r2SCAN+U+rVV10 predicts that Mn(SO4)2 (manganese disulfate) [P-1] has a CB effective mass m_n* within the layers of 3.2 m_e, an electron density-of-states effective mass of 6.7 m_e, an electron effective density of states (Nc) at 300 K of 4.3e+20 cm⁻³, a ΔE to next CB (same spin) of 0.21 eV, an effective hole mass of 5.6 m_e and an intralayer hole effective mass of 5.3 m_e.